Calculated properties

compound	symmetry	case	functional	remark	surface energy per unit area [J/m^2]	experimental value
TiCoPt	#63	(010)-oriented surface	r2SCAN	-	2.13	-
P4Se4	#14	(11-1)-oriented surface	r2SCAN+rVV10	-	0.18	-
Sr5Ti2N6	#15	(111)-oriented surface	r2SCAN	-	1.00	-
Ru2Zn2B	#63	(010)-oriented surface	r2SCAN	-	1.18	-
Ti3Pt	#223	(310)-oriented surface	r2SCAN+rVV10	-	2.54	-
Zn2ScSbO6	#146	(0001)-oriented surface	r2SCAN	may be polar	1.56	-
Co3Al3Si4	#229	(321)-oriented surface, non-spin-polarized	r2SCAN	-	1.78	-
AlTi2V2N3	P63/mmc	(10-11) surface	r2SCAN	-	2.00	-
ordered NaIn0.5Al0.5Te2	#82	(102)-oriented surface	r2SCAN+rVV10	-	0.40	-
hcp cadmium metal	-	(10-12)-oriented surface	r2SCAN+rVV10	perhaps lowered by a distortion	0.74	Cd (phase not stated): mean surface energy 0.67 J/m² (573 K)
Eu3HgO	#221	(110)-oriented surface	r2SCAN+rVV10	-	0.86	-
Pd13Al2	C2/m	(100) surface	r2SCAN	-	1.68	-
LiBa16Ag7Sc8O32	I4/mmm	(001) surface	r2SCAN	may be polar	1.06	-
FeSb2Se4	#166	(10-14)-oriented surface	r2SCAN+rVV10	-	0.31	-
Hf3SiC2	#194	(20-21)-oriented surface	r2SCAN	-	2.21	-
Na3Fe5O9	#15	(010)-oriented surface	r2SCAN+rVV10	-	0.77	-